DFT (r2SCAN) predicts that MgZnPdO4 in Imma has a volume of 11 Å³ per atom.